Computed values

Formula, Symmetry, Case, Theory, Remark, Result, measured
monoclinic Co1 Pd1 Te4, P2/m, "neutral Pd vacancy (VPd), 24-atom cell, chemical potentials of the pure elements", LDA, -, formation energy E_f 1.65 eV, -
tetragonal Co2 Fe3 Ni1, P4/mmm, -, MEAM (force field), -, K_0 201 GPa, -
kyanite (Al2SiO5), -, "neutral Si vacancy (VSi) (site 2 of 2), 32-atom simulation cell", AM05, -, net μ_spin per cell 4 Bohr magnetons; largest single-site spin moment (m_max) 0.904 Bohr magnetons, -
beta-gallium(II) selenide, P63/mmc, "Se-site Sb (SbSe), 1 out of 16", r²SCAN+D3(BJ), doubtful, net μ_spin per cell 0.001 Bohr magnetons; largest single-site spin moment (m_max) 0.000 Bohr magnetons, -
PbHfO3, Pbam, "In substituting for Pb (4-fold site), 1 in 8", PBEsol, -, substitution energy 0.95 eV, -
Bi5 Pb3 Sb1 Te12, -, 2D form, PBE, -, electron band mass 0.10 m_e, -
orthorhombic Ag2SO4, Fddd, "(010) surface, 11.3 Å film", LDA, doubtful: it includes the strain energy of another functional's geometry, surface energy 0.63 J m⁻², -
hexagonal PdSe (palladium monoselenide), P63/mmc, "(10-10) surface, thickness t = 13.3 Å", PBEsol, -, surface energy 0.62 J m⁻², -
rhombohedral C2 N1 Ta3, R32, -, PBEsol, -, average volume per atom 11.1 Å³ per atom, -
MoS2 (molybdenum(IV) sulfide), -, 2D form, LDA, -, electron affinity χ 4.31 eV, -
rock-salt CaSe, Fm-3m, "(001) surface, 14.7 Å film", PBEsol, -, calculated smallest valence-to-conduction band gap at the same k-point 1.999 eV, "bulk CaSe (NaCl type, Fm-3m): smallest direct gap 4.9 eV (single crystal, 2 K, direct gap at X point)"
rhombohedral Bi1 S1 Sb1 Te2, R3m, "2D form, 2L", PBEsol+D3(BJ), doubtful, E_vac − E_VBM 4.26 eV, -